Sn4Ge4SeS7 [P1] by optB88-vdW (remark: doubtful: it includes the strain energy of another functional's geometry) => enthalpy of mixing ΔH_mix from the P21/c end members SnGeS2 and SnGeSe2 2.142 meV/atom
ordered Sn0.5Ge0.5Se0.875S0.125 [P1, no. 1] by MACE-MPA-0 (machine-learned potential) (remark: doubtful: it includes the strain energy of another functional's geometry) => enthalpy of mixing ΔH_mix from the P21/c end members SnGeS2 and SnGeSe2 3.095 meV/atom